Computed values

compound & symmetry & case & theory & remark & result \\
\hline
barium aluminum borate difluoride & P6̄2c & hole transport & r2SCAN+SOC & The holes are so heavy that they may hop rather than move in bands, which the calculation assumes & thermopower S with 1e+18 carriers/cm³ at 300 K 808 μV K⁻¹; thermopower S with 1e+19 carriers/cm³ at 300 K 609 μV K⁻¹; thermopower S with 1e+20 carriers/cm³ at 300 K 410 μV K⁻¹; thermopower S with 1e+21 carriers/cm³ at 300 K 211 μV K⁻¹ \\
MgBaGe & P4/nmm & electrons in the conduction band & HSE06+SOC & - & thermopower S with 1e+18 carriers/cm³ at 300 K 14 μV K⁻¹; thermopower S with 1e+19 carriers/cm³ at 300 K 14 μV K⁻¹; thermopower S with 1e+20 carriers/cm³ at 300 K 11 μV K⁻¹; thermopower S with 1e+21 carriers/cm³ at 300 K -16 μV K⁻¹ \\
Ta₂BiO₆F & Imma & hole transport & HSE06+SOC & - & thermopower S with 1e+18 carriers/cm³ at 300 K 770 μV K⁻¹; thermopower S with 1e+19 carriers/cm³ at 300 K 571 μV K⁻¹; thermopower S with 1e+20 carriers/cm³ at 300 K 373 μV K⁻¹; thermopower S with 1e+21 carriers/cm³ at 300 K 179 μV K⁻¹ \\
MgCd4O5 & I4/m & electrons & r2SCAN+SOC & The undoped crystal's own electrons and holes change the coefficient by 10 μV/K or more up to 10¹⁸ per cm³ at 600 K and up to 10¹⁹ at 900 K, and the second set's often at heavier doping and lower temperature too. Those values hang on the gap, and on giving electrons and holes the same relaxation time. r2SCAN usually makes a gap too narrow. HSE06 gives these bands a gap of 1.33 eV & thermopower S with 1e+18 carriers/cm³ at 300 K -277 μV K⁻¹; thermopower S with 1e+19 carriers/cm³ at 300 K -110 μV K⁻¹; thermopower S with 1e+20 carriers/cm³ at 300 K -29 μV K⁻¹ \\
TaSbO₅ & C2/c & electrons in the conduction band & r2SCAN+SOC & - & thermopower S with 1e+18 carriers/cm³ at 300 K -509 μV K⁻¹; thermopower S with 1e+19 carriers/cm³ at 300 K -313 μV K⁻¹; thermopower S with 1e+20 carriers/cm³ at 300 K -137 μV K⁻¹; thermopower S with 1e+21 carriers/cm³ at 300 K -49 μV K⁻¹ \\
RbCuC2 & P42/mmc & holes & r2SCAN+SOC & - & thermopower S with 1e+18 carriers/cm³ at 300 K 754 μV K⁻¹; thermopower S with 1e+19 carriers/cm³ at 300 K 556 μV K⁻¹; thermopower S with 1e+20 carriers/cm³ at 300 K 358 μV K⁻¹; thermopower S with 1e+21 carriers/cm³ at 300 K 163 μV K⁻¹ \\
Ba3(PO4)2 & R-3m & holes & HSE06+SOC & - & thermopower S with 1e+18 carriers/cm³ at 300 K 674 μV K⁻¹; thermopower S with 1e+19 carriers/cm³ at 300 K 477 μV K⁻¹; thermopower S with 1e+20 carriers/cm³ at 300 K 287 μV K⁻¹; thermopower S with 1e+21 carriers/cm³ at 300 K 134 μV K⁻¹ \\
MgZnSe2 & Cm & electrons & HSE06+SOC & - & thermopower S with 1e+18 carriers/cm³ at 300 K -271 μV K⁻¹; thermopower S with 1e+19 carriers/cm³ at 300 K -105 μV K⁻¹; thermopower S with 1e+20 carriers/cm³ at 300 K -27 μV K⁻¹ \\